DFT results

formula & symmetry & case & functional & remark & substitution energy [eV] \\
\hline
rhombohedral Ge$_2$PbSi & R3m & Sb$_\text{Ge}$ (next to 1 Pb and 3 Si), 1 out of 14 & WC & doubtful: it includes the strain energy of another functional's geometry & 0.38 \\